Computed values

- InGaZnO4 [P2/m], complex of F in an interstitial position and F incorporated on the O sublattice, with its cations ordered, on the O site with 2 Ga + 2 Zn neighbours at a mean 1.99 Å, net spin 2 μB at charge +2 and 1 μB at charge +1, in a metastable form at charge +1: HISS (remark: such values missed their lab check) 1D effective phonon energy ħΩ, charge +2, +2/+1 CCD 30 meV, ΔE_rel at q = +1, initial geometry q = +2 1.41 eV, Huang–Rhys factor in charge state +1, starting from the geometry of charge state +2 41, 1D effective phonon energy ħΩ, charge +1, +2/+1 CCD 31 meV, emission FWHM at 0 K for electron capture in charge state +2 0.53 eV
- SiO2(101) surface (α-cristobalite) bearing 4.9 OH/nm² as single silanols, reaction O-GeH3* + O3 → O-GeH2(OOOH)* (oxidant's insertion; following O-H* + Ge2H6 → O-GeH3* + GeH4; the grafted Ge is bonded to one O of the surface; GeH3 = germyl), 1.63 nm² cell: transition-state theory on RPBE//r2SCAN+rVV10 (remark: not checked against measurements; one determinant describes ozone poorly) lg(r/s⁻¹) per free surface site, gas → TS, 1 Torr, 100 °C -3.1, lg(r/s⁻¹) per free surface site, gas → TS, 1 Torr, 200 °C -2.1, lg(r/s⁻¹) per free surface site, gas → TS, 1 Torr, 300 °C -1.5, lg(r/s⁻¹) per free surface site, gas → TS, 1 Torr, 400 °C -1.0
- amorphous multicomponent oxide with In, Ga and Zn cations in a mole ratio of 4:1:1, In atom (with a share of the trapped electrons; neighbours O at 2.13, 2.18, 2.19, 2.28 and 2.36 Å; nearest metal In at 2.92 Å; 2.16 Å from the defect) at an O vacancy (charge 0; the missing O was bonded to 4 In; nearest metals In at 1.9 Å, In at 2.2 Å, In at 2.3 Å, In at 2.7 Å and In at 3.9 Å): DFT (r2SCAN) (remark: such values missed their lab check, which had only other elements; a learned potential made the glass) ¹¹⁵In quadrupolar coupling constant C_Q 203 MHz, asymmetry ηQ of the quadrupole coupling tensor 0.49
- sphalerite-type CdTe, Cl incorporated on the Te sublattice, in the growth that favours it most, with chemical potentials relative to the elements of -2.14 eV for Cl and -1.03 eV for Te: r2SCAN+rVV10 with HSE06 band edges (remark: not checked against measurements) E_form at the VBM (q = +1) -0.34 eV, E_form at the VBM (q = -1) 2.88 eV, E_form (EF at midgap) 0.44 eV
- PtAl2 [Fm-3m], interstitial B, most stable site, B takes a site of Pt and pushes that atom out, B next to 8 Al, host Pt displaced off the lattice sites, B taken from B2H6 with release of H2: DFT (r2SCAN) (remark: not checked against measurements; the lowest interstitial has a host atom off its site, which may take a high barrier to reach; in the undisturbed crystal it would dissolve less, bind to vacancies much more strongly and perhaps move faster) solution energy E_sol excluding zero-point energy 1.59 eV, E_sol (with ZPE) 1.22 eV
- GaN(0001) with 3 Cl per 4 outermost Ga atoms, etch step *GaCl + *N + HF(g) + H2O(g) → *GaCl-F + *N-H + H2O(g), where F is shared with Ga and Ga (HF splitting its H-F bond over GaCl and N, with H2O as the proton's relay), at a site where one N atom starts bonded to Ga at 1.93, Ga at 1.94, Ga at 1.95, Ga at 1.98 Å, 1.05 nm² cell: HSE06-D3(BJ)//r2SCAN+rVV10 (remark: not checked against measurements; other bonds change too; the polar slab has an unscreened field; the product isn't quite the equation's) ΔEr from isolated reactants to desorbed products 0.71 eV, reaction energy from the separated reactants to the adsorbed products, before desorption -0.21 eV, desorption energy of the product molecule 0.92 eV
- Ru(0001) with 1 ML of H in fcc sites, surface Ru atom (bonded to 3 H and 9 Ru, and to Si of the adsorbate; 0.3 Å above the adsorbate-free surface's top heavy atom; one of 2 alike) beside reacted SiH2(NEt2)2 (turned into C8H23N2Si (with H from the slab, on Ru)), coverage 0.63 per nm²: r2SCAN+rVV10 (remark: other products may be lower) shortest Ru-H bond distance 1.68 Å, length of the longest ruthenium–hydrogen bond 1.88 Å, minimum bond distance r_min(Ru–Ru) 2.70 Å, Ru-Ru bond length (max) 2.86 Å, ruthenium–silicon bond distance to the adsorbate 2.34 Å
- gas-phase dissociative ionization e⁻ + Pt(C2Me2)(CO)2 → Pt(CO)2 + MeC≡CMe⁺ + 2 e⁻, C2Me2: 2-butyne: B2GP-PLYP-D3(BJ)//ωB97X-D3(BJ) (remark: not checked against measurements) thermodynamic energy threshold E_thr at 0 K 10.67 eV
- amorphous multicomponent oxide with In, Ga and Zn cations in a mole ratio of 1:2:1, Zn atom (with a share of the trapped electrons; neighbours O at 1.97, 2.03 and 2.28 Å; nearest metal Ga at 2.36 Å; 2.78 Å from the defect) at interstitial H (charge -1; as a hydroxyl; nearest metals Zn at 2.2 Å, Ga at 2.2 Å, In at 2.7 Å, Zn at 2.8 Å and Ga at 3.1 Å): HSE06 on r2SCAN geometries (remark: such values missed their lab check; a learned potential made the glass; metals trap two of the electrons, and in HSE06 such forms are almost never as stable as charge +1) electric quadrupole interaction constant C_Q(⁶⁷Zn) 29.8 MHz, asymmetry ηQ of the quadrupole coupling tensor 0.29
- bare InAs(110), band of the antisymmetric Si-C stretch of CH3 bonded to Si (mixed with the rock of CH3 bonded to Si; one mode per cell) at the reacting site after the step SiMe3(NMe2) → SiMe3* + NMe2*, 1.6 nm² cell: rev-vdW-DF2 (remark: the product may have lower forms) harmonic vibrational wavenumber ν̃ 673 cm-1
- ordered Hf0.5Zr0.5O2 [Pc], complex of H in an interstitial position and W incorporated on the Hf sublattice, polar orthorhombic phase, Hf and Zr in alternate (001) planes, charge -2, C1 symmetry, local vibrational mode: the 3rd highest of 3: PBEsol at r2SCAN's lattice (remark: may lie within the host's longitudinal optical band) ω_harm 768 cm-1
- OsAl [Pm-3m], Si dissolved, rich limits set by the pure elements or spontaneous vacancies, ignoring other compounds: PBEsol on r2SCAN geometries (remark: the same calculation in r2SCAN missed its lab check; this route is in doubt) activation energy for Os-vacancy-mediated diffusion at equilibrium under Os-rich conditions, referenced to the most stable site 4.75 eV, equilibrium activation energy Q for diffusion via Al vacancies in the Os-rich limit, measured from its lowest-energy site 6.03 eV, equilibrium activation energy Q for diffusion via Os vacancies in the Al-rich limit, measured from its lowest-energy site 2.64 eV, activation energy for Al-vacancy-mediated diffusion at equilibrium under Al-rich conditions, referenced to the most stable site 6.74 eV
- polar orthorhombic (Pca21) HfO2 with Al on 6.25% of the cation sites, Gd on 6.25% of the cation sites and compensating vacancies on 3.12% of the O sites, stress-free, one quasi-random Hf28Al2Gd2O62 cell: DFT (PBEsol) (remark: not checked against measurements; the polar phase is strongly distorted) average ion-clamped dielectric constant ε∞ 4.97
- shorted W(110)/w-Al0.67Sc0.33N(0001)/Al(111) stack, listed bottom/film/top, 8 cation planes thick, ordered alloy with zigzag chains of the rarer cation, bcc W and fcc Al strained to fit the film, abrupt single-domain model, polarized away from the top interface: LDA on r2SCAN+rVV10 geometries (remark: not checked against measurements; an electrode reconstructed) Ez in the film (+z along the out-of-plane polarization) 2.6 MV/cm
- C at an interstitial site near the interface between (1-100)-oriented 4H-SiC and its SiO2 overlayer, 1.0 Å into the amorphous SiO2 from interface 1, bonded to 1 C + 1 O at charge +2, bonded to 1 O at charge -2: TASK (remark: one site in one model; includes a wider rearrangement of the stack; its rebonding leaves an atom further out short of a bond; the same calculation in HSE06 missed its lab check) (+1/0) charge transition level above the VBM of 4H-SiC 1.12 eV, (0/-1) charge transition level above the VBM of 4H-SiC 2.60 eV
- HCO* on C6H6-precovered Mo(321), 1.2 C6H6 nm⁻², 1.67 nm² cell: r2SCAN+rVV10//rev-vdW-DF2 (remark: the same calculation in rev-vdW-DF2 missed its lab check on clean surfaces; the clean surface's cell may differ in width) coverage-induced change in adsorption energy from the clean surface (positive if weaker) 0.00 eV
- Ni2Al3 [P-3m1], He in an interstitial position, most stable site, He next to 8 Al and 6 Ni: DFT (r2SCAN) (remark: rough, from a coarse k-mesh) relaxation volume 3.8 Å3
- the reactant complex of the gas-phase ligand exchange Al(C2H5)2Cl + Zn(C2H5)2 → Al(C2H5)3 + Zn(C2H5)Cl, singlet: ωB97X-D3(BJ) Zn-Cl internuclear distance for the bond formed in going from reactants to products 4.21 Å, zinc-chlorine bond order from Mayer analysis for the bond that the reaction forms 0.00
- β-Si3N4(0001) with 6.0 NH2 and 6.0 NH per nm², reaction N-H* + N-AlMe(OiPr)* → (N)2Al(OiPr)* + CH4 (later ligand exchange; following N-H* + AlMe2(OiPr) → N-AlMe(OiPr)* + CH4; the grafted Al is bonded to one N and two NH2 of the surface), 1.50 nm² cell: transition-state theory on HSE06-D3(BJ)//r2SCAN+rVV10 (remark: r2SCAN+rVV10 missed its lab check on barriers; a higher saddle may lie on the way; other bonds change too) barrier-crossing rate constant at 100 °C expressed as log10(k/s⁻¹) 0.5, barrier-crossing rate constant at 200 °C expressed as log10(k/s⁻¹) 3.2, barrier-crossing rate constant at 300 °C expressed as log10(k/s⁻¹) 5.0, barrier-crossing rate constant at 400 °C expressed as log10(k/s⁻¹) 6.2
- Ta2O5 in non-crystalline form, reaction Ta-O + HBr → Ta-Br + H-O of one molecule with one Ta-O bond, at one 1.9 Å bond picked for a low transition state and for a low product, with the attacked Ta bonded to 5 O, and the leaving O to 2 Ta at an angle of 147° to the bond: transition-state theory on r2SCAN+rVV10 (remark: not checked against measurements; a learned potential made the glass; the attacked bond doesn't fully break; no tunnelling or back reaction) log10 of the pre-exponential factor in s⁻¹ at 25 °C, including the zero-point contribution 13.3, log10 of the pre-exponential factor in s⁻¹ at 400 °C, including the zero-point contribution 12.8, log10 of the pre-exponential factor in s⁻¹ at 900 °C, including the zero-point contribution 12.7
- reaction of the SiGe model cluster SiH2(OH)-GeH3 with OH⁻ and N(CH3)4⁺ in water that breaks the Si–Ge bond, 3 further explicit waters, etchant at 1 mol/L, its parts already together, associative path: r2SCAN-D4/SMD//B3LYP-D4 (remark: this method missed its lab check; the change with temperature is unreliable; ωB97M-V's barriers for Ge and SiGe are far above those from measured etch rates) log10(k_Eyring/s⁻¹) per bond at 80 °C with 1 mol/L pre-associated etchant 4.9
- BAs [F-43m], in tension along [210], other stresses relaxed: HSE06 on r2SCAN geometries (remark: the same calculation in r2SCAN missed its lab check) ideal strength in tension, estimated at the strain where the r2SCAN stress peaks 39.7 GPa
- alpha-Al2O3, complex of Mg incorporated on the Al sublattice and C incorporated on the O sublattice, charge -1, spin 1, about C1 symmetry, nucleus: Al with 5 O at 1.85 to 2.00 Å and 1 C at 1.93 Å, 1.93 Å from the atom with the most spin: hybrid DFT (HSE06) (remark: the isotropic part lacks core polarization) isotropic ²⁷Al HFCC 25.5 MHz, axial part b of the aluminum-27 hyperfine interaction (A∥ = A_iso + 2b) 5.15 MHz
- reactant complex of the gas-phase ligand exchange Mo((CH3)3CN)2Cl2 + Al(CH3)3 → Mo((CH3)3CN)2(CH3)Cl + Al(CH3)2Cl, singlet: ωB97M-V//ωB97X-D3(BJ) (remark: not checked against measurements) ΔH_298 with respect to the isolated reactants -83.7 kJ/mol
- the reaction CoCl2* + H* → CoCl* + HCl* on Si-terminated CoSi2(111) precovered with 10.8 H per nm², 1.12 nm² cell: r2SCAN+rVV10//rev-vdW-DF2 (remark: the same calculation in rev-vdW-DF2 missed its lab check on clean surfaces' barriers; the layer rearranges into a higher form than its reference, and a lower one may exist; the clean surface's value is doubtful; the barrier may be too low, as DFT didn't follow the whole path) transition-state destabilisation relative to the clean surface, both energies referenced to the gas (positive = less stable) 0.54 eV
- tausonite (SrTiO3), Mo incorporated on the Sr sublattice, with the pure elements as reservoirs: hybrid DFT (HSE06) (remark: a hybrid suits this metal reservoir poorly; not checked against measurements) E_form (EF at midgap) 2.49 eV, thermodynamically stable charge state at EF = E_VBM + Eg/2 4 e, E_form at the VBM (q = +4) -4.17 eV, E_form at the VBM (q = +3) -2.17 eV, E_form at the VBM (q = +2) -0.01 eV, E_form at the VBM (q = +1) 2.80 eV
- the gas-phase dissociation PMe2(OSiMe3) → PMe(OSiMe3) + CH3: CCSD(T)//ωB97X-D3(BJ) (remark: not checked against measurements) BDE(0 K) 3.07 eV
- Si2N2O, recoiling N atom, sinoite structure, axes c < b < a, bonded to 3 Si, 200-atom cell at 0 K, kicked about 3° off [100], 59° from pointing at a bonded neighbour, on a line that passes 1.1 Å from the O atom 2.5 Å ahead, one trajectory after a recoil of 18.8 eV: RPBE on r2SCAN geometries (remark: not checked against measurements) stored energy of the relaxed damage 9.56 eV
- NiSi2 [Fm-3m], Zn incorporated on the Si sublattice: optB86b-vdW on r2SCAN geometries (remark: not checked against measurements) heat of solution of zinc (references: bulk Zn and bulk Si) -0.37 eV
- Si(100)-(2×1), with one Cl on each dimer atom, etch step ClF3(g) → ClF (near the surface, with no covalent bond to it) + F (held as an anion, near the surface but with no covalent bond to it) + F (on the site's own Si), with the surface's Si-Si parted (the first reaction of ClF3 near the Si-Si dimer bond of (*Si)2(*SiCl)SiCl), 1.18 nm² cell: HSE06-D3(BJ)//r2SCAN+rVV10 with a ωB97M-V cluster correction (remark: r2SCAN+rVV10 missed its lab check on barriers; a spin crossing wasn't calculated; another bond may react more easily; the path was followed in a higher electronic state) Ea (from the adsorbed state) 0.53 eV, E(TS) − E(separated reactants) 0.48 eV, overall activation energy (maximum energy increase from any state to any subsequent state) 0.53 eV
- amorphous multicomponent oxide with In, Ga and Zn cations in a mole ratio of 1:3:6, O atom (bonded to 1 In, 1 Ga and 2 Zn at 1.97 to 2.16 Å), defect-free, quenched sample 5: LAK on r2SCAN geometries (remark: such values missed their lab check; a learned potential made the glass) nuclear quadrupole coupling constant C_Q of ¹⁷O 3.93 MHz
- 4H-SiC(000-1), with one H on each top C atom, after replacing 12.2 H per nm² by I, removal of one surface atom as SiI3(g), 0.98 nm² cell: rev-vdW-DF2//r2SCAN+rVV10 (remark: not checked against measurements; a rebuilt layer, which a real surface needn't reach; an upper bound; on the hexagonally stacked one of this polytype's two terraces) energy required for removal at the least strongly held site found, any ligands being taken from the surface 4.02 eV